Simulation summary

formula	case	functional	remark	work function of the bare surface [eV]
clean Rh(111)	ordered monolayer of the thiol C12H10S (R-SH → RS* + ½ H2, R = biphenyl-4-yl), 4.02 molecules/nm², 2 per cell	optB88-vdW on rev-vdW-DF2 geometries	not checked against measurements; noisy by about 0.05 eV	5.45